Task: estimate the ensemble Monte Carlo (on r²SCAN's valleys corrected by HSE06, with an input set by hand) result for the calcium tin oxide Ca2SnO4 (Pbam) (bands: hse06, direction: fastest, kelvin: 300, field: 300, length: 50, mass: 0.4) (remark: with an input chosen by hand).
Answer: mean velocity of electrons over their first 50 nm at 300 kV/cm 1.20 10⁷ cm/s and electron mobility along the field by Monte Carlo 110 cm²/(V s)

Q: What does ensemble Monte Carlo (on r²SCAN's valleys corrected by HSE06) give for the gallium aluminum nitride GaAl2N3 (Cm)?
A: The mean velocity of electrons over their first 50 nm at 300 kV/cm is 2.60 10⁷ cm/s and the drift velocity of electrons at 300 kV/cm is 2.70 10⁷ cm/s.